Task: estimate the PBEsol result for monoclinic Ca$_2$CN$_2$BrI in Cm, monoclinic.
Answer: G$_H$ 11.99 GPa, E$_{VRH}$ 30.47 GPa, Voigt-Reuss-Hill Poisson ratio ν$_{VRH}$ 0.271, longitudinal wave velocity of the polycrystalline aggregate 3.317 km/s and transverse elastic wave velocity in the polycrystal 1.859 km/s